Computed values

dissociation of adsorbed CHCHCO into adsorbed CHCHC and O on Ir(100) / optB88-vdW//rev-vdW-DF2 (remark: the same calculation in rev-vdW-DF2 missed its lab check) / activation energy from the adsorbed reactant: 0.87 eV
SiH3Cl* dissociation to SiH2Cl* + H* on the (111) face of Si-terminated NiSi2 carrying 7.8 CO per nm², 1.15 nm² cell / rev-vdW-DF2 (remark: the layer has a lower arrangement that the search missed; the surface itself rearranges; counts from the reactant's rearranged layer; the layer is metastable) / length of the breaking Si-H bond in the transition state: 1.82 angstrom / TS imaginary mode frequency with a frozen slab (absolute value): 697 cm-1 / q_ads(TS), net Bader charge: -0.26 e / ZPE correction to the forward barrier: -0.09 eV
amorphous In-Ga-Zn oxide (In:Ga:Zn = 5:1:6), O atom (neighbours Ga at 1.86 Å (which has 3 O), Zn at 1.96 Å (4 O), Zn at 2.02 Å (5 O), Zn at 2.03 Å (5 O); 2.9 Å from the defect) at an O vacancy (charge 0; the missing O was bonded to 1 In, 1 Ga and 2 Zn; nearest metals Ga at 1.4 Å, Zn at 1.6 Å, Zn at 1.7 Å, In at 2.7 Å and Zn at 3.3 Å), 1 eV broadening, energy scale calibrated to ZnO's measured peak / r2SCAN with half a core hole (remark: not checked against measurements; a learned potential made the glass) / X-ray absorption cross section at the single peak of the oxygen K edge: 1.48 Mb
CaF2 in Fm-3m, Na on Ca's site next to Y on Ca's site, in its lowest form at each charge / HSE06 (remark: the supercell may bias an open shell's anisotropy; not checked against measurements) / min eig(Pij), elastic dipole tensor, q = +1, EF − E_VBM = 0 (positive for expansion): -1.8 eV / elastic dipole P_mid (intermediate eigenvalue, positive for outward expansion of the crystal), charge +1, EF = VBM: 2.5 eV / P_max(q = +1, EF = E_VBM), largest eigenvalue of the elastic dipole tensor (positive = expansion): 3.1 eV